Calculated properties

GaAl₂N₃ [#12], (100) surface plane, 12.3 Å slab by HSE06 → ⟨d_NN⟩ 2.020 Å, slab thickness d between the centres of the outermost atoms 10.25 Å, min. internuclear distance 1.977 Å
MgLuAlO₄ [#160], neutral Mg-on-Al antisite (MgAl), pure-element reservoirs, 28-atom supercell by HSE06 (remark: doubtful: it includes the strain energy of another functional's geometry) → formation enthalpy 3.96 eV
hexagonal diplatinum silicide, Ge on the Si site (GeSi) (site 1 of 2), Ge doping level: 5.56% by PBEsol → unit-cell parameter a 6.510 Å, c-axis length 3.537 Å, avg. dopant–NN distance (9 neighbors) 2.558 Å, per-atom volume change ΔV/V_0 0.406 %
SrPbTa₂O₇ [#5] by SevenNet-l3i5 (machine-learned potential) → average volume per atom 18.5 Å³/atom
antimony sulfoiodide [#12], Te on the I site (TeI), 1/12 substitution by OFR2 → total spin moment per cell 0.942 μB, largest on-site spin moment 0.319 μB
Ta₂Mo₂CN₃ [#156], W on the Mo site (WMo) (next to 3 C and 3 N), W doping level: 12.5% by r2SCAN (remark: doubtful: the cells may differ in a second way, such as a distortion that only some of them made, so their differences needn't come from the stated change) → DOS near E_F (about ±0.4 eV) 0.306 states/eV per atom
L10 VRh, Nb on the Rh site (Nb_{Rh}), 1/16 substitution by SevenNet-0 (machine-learned potential) → substitution energy E_sub 0.60 eV
ferroferric oxide [#38], Ga on the Fe site (GaFe) (site 1 of 2), 1/18 substitution by OFR2 (remark: doubtful: it includes the strain energy of another functional's geometry) → substitution energy E_sub -0.89 eV
TiNi₂Al [#194], neutral Ti-on-Ni antisite (TiNi), pure-element reservoirs, 32-atom supercell by MACE-MPA-0 (machine-learned potential) → formation enthalpy 1.91 eV
NbNiAl₂ [#123], (110) surface plane, 10.1 Å slab by r2SCAN → ⟨d_NN⟩ 2.521 Å, slab thickness d between the centres of the outermost atoms 8.158 Å, min. internuclear distance 2.383 Å
CsInVCl₆ [#149], (112̄0) surface plane, 13.0 Å slab by PBEsol+DMFT (remark: not the ground state) → maximum dynamically screened moment of a d shell in the paramagnetic state 2.966 μB, maximum instantaneous local moment of a d shell 3.048 μB
TiPt4Ni3Si8 [Pm] by v2-sregTM → DOS near E_F (about ±0.4 eV) 0.415 states/eV per atom
Ga₆P₃As₂Sb [#6], neutral interstitial F (Fᵢ), periodic cell with 24 atoms by BEEF-vdW → calculated widest band gap in the vicinity of the Fermi level 0.459 eV, calculated HOMO-LUMO energy gap ΔE_HL 0.000 eV
SrCaAu2Zn2 [P-3m1], (11-20) surface, 11.3 Å film by r2SCAN → specific surface energy 0.85 J/m2
HfZrO [#156], (112̄0) surface plane, 8.1 Å slab by PBEsol → DOS near E_F (about ±0.2 eV) 0.633 states/eV per atom
Mg2Sc2Zr [I4/mmm] by r2SCAN → DOS near E_F (about ±0.2 eV) 0.805 states/eV per atom
HfAuIn [#139], (110) surface plane, 7.2 Å slab by PET-OMat-S (machine-learned potential) → specific surface energy 1.06 J/m2
hafnium digermanide [#180], (0001) surface plane, 21.0 Å slab by LDA (remark: doubtful: it includes the strain energy of another functional's geometry) → specific surface energy 1.84 J/m2
Sr3PbTe4 [P4/mmm], (110) surface, 6.6 Å film by HSE06 → CBM depth below vacuum 2.65 eV
β′-molybdenum(VI) oxide, Na on the Mo site (NaMo) (6-fold site), 1/8 substitution by HSE06 (remark: doubtful: the cell isn't fully relaxed) → substitution energy E_sub 11.59 eV
KNaNbOF5 [P4/nmm], neutral Na vacancy, 36-atom cell by r2SCAN → mean outward displacement of first-shell atoms from the defect site 0.057 Å, maximum change in position of a host atom 0.191 Å
Ga₆AlP₄As₃ [#44], Si on the P site (SiP) (site 2 of 4), 1/8 substitution by r2SCAN → calculated widest band gap in the vicinity of the Fermi level 1.336 eV, calculated HOMO-LUMO energy gap ΔE_HL 0.000 eV
K₂AcBiSe₄ [#10], neutral Bi vacancy (VBi), periodic cell with 32 atoms by HSE06 (remark: doubtful: the k-mesh, or the interpolation on it, may be too coarse) → calculated HOMO-LUMO energy gap ΔE_HL 0.044 eV, total spin moment per cell 1 μB, largest on-site spin moment 0.246 μB
In₂Ga₂Se₃Te [#6] by PET-OMAD-S+D3(BJ) (machine-learned potential) → G_H 18.56 GPa, Young's modulus (Voigt–Reuss–Hill average) 47.48 GPa, Poisson's ratio (Voigt–Reuss–Hill average) 0.279